First-principles data

r²SCAN ΔSCF on HSE06 geometries gives a Zr atom (bonded to 1 H at 1.94 Å and 6 O at 2.13 to 2.67 Å; bonded to the added H; 5.5 Å into the amorphous Hf0.5Zr0.5O2 from the interface) at interstitial H (charge -2; spin moment 1 μB; 4.5 Å into the amorphous Hf0.5Zr0.5O2 from the interface) in a stack of amorphous Hf0.5Zr0.5O2 on amorphous SiO2 (remark: atoms' shifts narrowly missed their lab check; one small model of the interface; the mean of any spin-split line; includes a wider rearrangement of the stack) a Zr 3d BE shift vs. the same atom without the defect of -1.66 eV.